Task: estimate the r2SCAN+rVV10, averaged at 300 K result for ZnZrNb2O8 [P2].
Answer: mean hole mass 3.17 mₑ

Task: estimate the r2SCAN, averaged at 300 K, over all directions result for LiHgAsO4 [I-4].
Answer: mean hole mass 8.25 mₑ